DFT results

Calculations on Au2O3Se3S (space group P1, #1) with r2SCAN+rVV10 yield a calculated E_g^dir of 0.50 eV.

With hybrid DFT (HSE06), we obtain for Cs2TlGaO4 (space group I-4, #82) a calculated E_g^dir of 2.88 eV and a calculated E_g (with SOC) of 2.88 eV.

With hybrid DFT (HSE06), we obtain for Li5CaF7 (space group Cmcm, #63) a calculated E_g^dir of 10.29 eV.

With DFT (r2SCAN), we obtain for BaIn2RuO6 (space group P-1, #2) a calculated E_g^dir of 0.53 eV.

Calculations on LaB3C3 clathrate with hybrid DFT (HSE06) yield a calculated E_g^dir of 2.51 eV and a calculated E_g (with SOC) of 1.25 eV.

Calculations on Sr2Fe3PoO6 (space group Fmm2) with hybrid DFT (HSE06) yield a calculated E_g^dir of 2.29 eV and a calculated E_g (with SOC) of 1.73 eV.

With r2SCAN+U, we obtain for SrMnGeO5 (space group P212121) a calculated E_g^dir of 1.25 eV.

With r2SCAN+U, we obtain for VSiO3 (space group R-3, #148) a calculated E_g^dir of 3.62 eV.

With hybrid DFT (HSE06), we obtain for BeSnP2 (space group I-42d) a calculated E_g^dir of 1.76 eV.

Calculations on La2MgTe4 (space group I212121, #24) (NSP calculation) with r2SCAN+rVV10 yield a calculated E_g^dir of 1.19 eV.

Measurements on OsP2 (Pnnm) find a band gap of 1.2 eV (C18). With hybrid DFT (HSE06), we obtain for marcasite-type osmium diphosphide a calculated E_g^dir of 1.86 eV and a calculated E_g (with SOC) of 1.36 eV.

Calculations on FeGeTe3 (space group Pmn21, #31) with r2SCAN+rVV10 yield a calculated E_g^dir of 0.44 eV.

Calculations on HfSbSiSe6 (space group C2/m, #12) with HSE06+D3 yield a calculated E_g^dir of 0.92 eV and a density of 5.88 g/cm³.

Calculations on Y4TiF16 (space group P21) with hybrid DFT (HSE06) yield a calculated E_g^dir of 6.85 eV.

Calculations on Y2CoVN4 (space group P-1, #2) (NSP calculation) with DFT (r2SCAN) yield a calculated E_g^dir of 0.14 eV.

With r2SCAN+rVV10, we obtain for LaYMgO4 (space group P21/c) a calculated E_g^dir of 4.74 eV.

Calculations on Fr5InTe4 (space group P-42m, #111) with hybrid DFT (HSE06) yield a calculated E_g^dir of 2.04 eV.

With r2SCANh, we obtain for CdAuS2 (space group P-1, #2) a calculated E_g^dir of 1.50 eV, a density of 7.00 g/cm³ and an energy relative to competing phases of 101 meV/atom.

With DFT (r2SCAN), we obtain for SrHfSnS5 (space group P21/c, #14) a calculated E_g^dir of 1.91 eV.

With hybrid DFT (HSE06), we obtain for α-manganese orthogermanate a calculated E_g^dir of 2.86 eV and a calculated E_g (with SOC) of 2.84 eV.

Calculations on SrCaHf2Ta4O12 (space group P21/m, #11) with r2SCANh yield a calculated E_g^dir of 0.45 eV, a density of 9.30 g/cm³ and an energy relative to competing phases of 35 meV/atom.

Calculations on HoOCl (holmium oxychloride) (space group P4/ncc, #130) with hybrid DFT (HSE06) (remark: 4f levels left out) yield a calculated E_g^dir of 6.25 eV.

Calculations on Li2FeP4O12 (space group Pnma, #62) with hybrid DFT (HSE06) yield a calculated E_g^dir of 4.47 eV, a density of 2.84 g/cm³ and an energy relative to competing phases of 6 meV/atom.

As measured, Al2Se3 (defect wurtzite, P63mc) has a band gap of 3.1 eV (300 K). Calculations on Al2Se3 (aluminum selenide) (space group Cmc21, #36) (NSP calculation) with r2SCAN+rVV10 yield a calculated E_g^dir of 2.55 eV.